First-principles data

With PBE, we obtain for a 2D sheet of ZnSiS3 (remark: doubtful) a work function φ of 5.24 eV.